Calculated properties

compound & symmetry & case & theory & heat of formation [eV per atom] \\
\hline
Nb7CuLi24O28 & P1 & - & DFT-r2SCAN & -2.4 \\
Pt4La3Ca3 & R-3 & - & r2SCAN+rVV10 & -1.0 \\
Ga3Zr10Sb3 & P-62m & - & r2SCAN+rVV10 & -0.7 \\
Mn3Cs2S4 & Ibam & - & r2SCAN+U & -1.3 \\
AlCuTi & Imma & - & DFT-r2SCAN & -0.4 \\
LiVF6 & C2/m & - & DFT-r2SCAN & -3.0 \\
SnZnCuAgTe4 & I-4 & spin polarisation off & DFT-r2SCAN & -0.3 \\
cubic double perovskite OsMgBa2O6 & - & - & DFT-r2SCAN & -2.5 \\